According to r²SCAN, Mg diffusion along the coincidence interface of Cu(111) with Si-terminated 3C-SiC(111) (matched at 13:9 surface cells, rotated by 13.9°, SiC strained by -1.4% and -1.4%) (remark: this method missed its lab check; an idealized interface) has an energy of the substitutional Mg above the most stable state of Mg there of 0.00 eV and an energy of the pair of substitutional Mg and a vacancy on Cu sites above the most stable state of Mg there of 0.78 eV. According to RPBE, Mg diffusion along the Σ17 (410)[001] symmetric tilt grain boundary in fcc Cu (remark: the same calculation in r2SCAN missed its lab check) has an energy of the substitutional Mg above the most stable state of Mg there of 0.00 eV, an energy of the pair of substitutional Mg and a vacancy on Cu sites above the most stable state of Mg there of 0.37 eV and an energy of the Mg interstitial or interstitialcy above the most stable state of Mg there of 0.31 eV. At the RPBE+D4 level, Mg diffusion along the coincidence interface of Cu(111) with two sheets of graphene (matched at 12:13 surface cells, rotated by 16.1°, graphene strained by -1.5% and -1.5%) (remark: the same calculation in r2SCAN missed its lab check; an idealized interface; its electronic state is unsure; its dispersion energy is unsure) shows an energy of the substitutional Mg above the most stable state of Mg there of 0.00 eV, an energy of the pair of substitutional Mg and a vacancy on Cu sites above the most stable state of Mg there of 1.01 eV and an energy of the Mg interstitial or interstitialcy above the most stable state of Mg there of 1.41 eV.